Sr5As3 [P63/mcm, hexagonal] was studied in DFT-HSE06, where its DOS within ~0.4 eV of E_F equals 0.204 states/eV per atom. Within HISS, Au4Ag2Li2Cd [C2/m, monoclinic] is found to have a DOS within ~0.4 eV of E_F of 0.224 states/eV per atom and an Au4Ag2Li3–Au4Ag2Cd3 mixing energy (C2/m endmembers as reference) of -10.41 meV per atom. Within HSEsol, Au2CuPbTe4 [Fmm2, orthorhombic] is found to have a DOS within ~0.4 eV of E_F of 0.371 states/eV per atom. Within rSCAN, Si3CGe2 [P3m1] is found to have a DOS within ~0.4 eV of E_F of 0.123 states/eV per atom. La2AuAl6Ge4 [R-3m, rhombohedral] was studied in DFT-r2SCAN, where its DOS within ~0.4 eV of E_F equals 0.271 states/eV per atom. Within r2SCAN+D3(BJ), NbWMoSe6 [Cm, monoclinic] is found to have a DOS within ~0.4 eV of E_F of 0.352 states/eV per atom. Within r2SCAN+SOC, a Tl substitutional on Al in AuAl [Pnma, orthorhombic] (25% Tl substitution) is found to have a DOS within ~0.4 eV of E_F of 0.250 states/eV per atom. A neutral Ga interstitial in Ta6Ga5 [P63/mmc] (44-atom cell) was studied in optPBE-vdW, where its DOS within ~0.4 eV of E_F equals 0.389 states/eV per atom. Within N12, neutral antisite Te on the S sublattice (next to 3 Hf) in HfSnS2Te2 [P3m1, trigonal] (24-atom supercell) is found to have a DOS within ~0.4 eV of E_F of 0.264 states/eV per atom. A S substitutional on P in Y2Pt6P [C2/m, monoclinic] (16.7% S substitution) was studied in DFT-HSE06, where its DOS within ~0.4 eV of E_F equals 0.300 states/eV per atom. Fe substituting for Mo (15-fold site) in Mo4Ni3 [Cmmm] (1 in 16) was studied in DFT (LDA) (remark: doubtful: the cells may be in different spin or electronic states, so their differences needn't come from the stated change), where its DOS within ~0.4 eV of E_F equals 1.146 states/eV per atom. A neutral La vacancy (next to 3 Pd and 4 Pt) in La4PtPd3 [Pmm2] (32-atom cell) was studied in SOGGA11, where its DOS within ~0.4 eV of E_F equals 0.742 states/eV per atom.